First-principles data

We ran HSE06 hybrid DFT on Sb3GaS3Se3 in R3 (cell parameters taken from In3GaS3Se3) and found that its computed lowest direct band-gap energy E_dir is 1.670 eV.

We ran r²SCAN+D3(BJ) on HfZrSe3Te in P3m1 ([1-100] axis strained by -2.25%, remaining dimensions unchanged) and found that its average nearest-neighbor distance ⟨dNN⟩ is 2.694 Å, its min. Se–1NN distance is 2.653 Å and its maximum distance from Se to its first-shell neighbors is 2.677 Å.

We ran PET-OMAD-S (machine-learned potential) on Mg2Cd2BeTe5 in R3m and found that its G_VRH is 13.77 GPa, its Young's modulus (Voigt–Reuss–Hill average) is 37.04 GPa, its elastic modulus C11 is 58.54 GPa, its elastic modulus C12 is 29.78 GPa, its elastic modulus C13 is 27.24 GPa and its elastic modulus C33 is 74.32 GPa.

When Na2LiFe3O6 in C2/m is calculated with MACE-MPA-0 (machine-learned potential) (remark: doubtful: the cell and its end members may not have kept one structure), the enthalpy of mixing ΔH_mix from the R-3m end members NaFeO2 and LiFeO2 is 17.14 meV/atom.

When MoNiSn in P6_3/mmc is calculated with HSE06 hybrid DFT (remark: doubtful: a missing or small moment may come from starting with too little spin, or none), the DOS within ~0.2 eV of EF is 0.871 states/eV per atom.

We ran HSE06 hybrid DFT on fluorite-type PtGa2 in Fm-3m (ε_[001] = -1%, uniaxial) and found that its computed electronic band gap is 0.00 eV. In experiments on unstrained PtGa2 (CaF2 type, Fm-3m), the band gap is 0 eV (a metal, no gap).

When LiBiO2 in C2/c is calculated with DFT (PBEsol), the lowest q = 0 optical phonon frequency ν_opt (minus sign if imaginary) is 77.83 cm⁻¹, the direction-averaged lattice contribution to the thermal conductivity at 300 K is 3.137 W/mK and the lattice thermal conductivity (κxx + κyy + κzz)/3 at 300 K with one isotope per element is 3.145 W/mK.

We ran MACE-MPA-0+D3(BJ) (machine-learned potential) on Mg2Zn3STe4 in R3m (+0.5% biaxial strain in the (11-20) plane) and found that its strain energy is 0.368 meV/atom and its ⟨σ∥⟩ (tension positive) is 0.417 GPa.

When MgIn3 in I4/mmm is calculated with r2SCAN meta-GGA, the DOS within ~0.2 eV of EF is 0.382 states/eV per atom and the average Fermi velocity is 12.82 10⁵ m/s.

When Fe3Al2Si in P-3m1 is calculated with PET-OMat-S (machine-learned potential), the mean atomic volume is 11.3 Å3/atom.

When Ba2InO3Br in P4/nmm (+2% biaxial strain in the (001) plane) is calculated with DFT (PBEsol), the strain energy is 6.802 meV/atom and the ⟨σ∥⟩ (tension positive) is 2.716 GPa.

We ran r²SCAN+D3(BJ) on TiTeS in Cm and found that its highest Γ-point phonon frequency of the simulation cell is 375.2 cm⁻¹.

When Cs4GaBr5 in I4 is calculated with HSE06 hybrid DFT, the density is 3.566 g cm⁻³, the average nearest-neighbor distance ⟨dNN⟩ is 3.334 Å, the cell parameter a is 11.30 Å, the c lattice constant is 7.304 Å and the average Cs-site bond length (6 nearest neighbors) is 3.651 Å.

We ran rVV10 on NbWSSe3 in P3m1 (ε_biax = -0.8% in the (0001) plane) (remark: without LO-TO splitting) and found that its highest-frequency Γ mode without LO–TO splitting is 368 cm⁻¹.

When Ta2Ge in I4/mmm (cell parameters taken from Ta2Sn) is calculated with r2SCAN meta-GGA, the DOS within ~0.2 eV of EF is 0.416 states/eV per atom and the average Fermi velocity is 5.584 10⁵ m/s.

We ran PET-MAD-S 1.6 (machine-learned potential) on LiO in C2/m and found that its direction-averaged lattice contribution to the thermal conductivity at 300 K is 10.63 W/mK and its lattice thermal conductivity (κxx + κyy + κzz)/3 at 300 K with one isotope per element is 10.71 W/mK.